Calculations on a (0 0 1)-oriented Ba2HfO4 surface (I4/mmm, No. 139) with r2SCAN meta-GGA yield a r2SCAN E_ads(H2, molecular) of -0.11 eV. With r2SCAN meta-GGA, we obtain for the (010) surface of Nb4O5 (Cmmm) a r2SCAN E_ads(H2, molecular) of -0.20 eV. Calculations on a (1 0 0)-oriented rock-salt lanthanum phosphide surface (Fm-3m, No. 225) with r2SCAN meta-GGA yield a r2SCAN E_ads(H2, molecular) of -0.09 eV. Calculations on a (1 0 0)-oriented rock-salt yttrium nitride surface with r2SCAN meta-GGA yield a r2SCAN E_ads(H2, molecular) of -0.08 eV.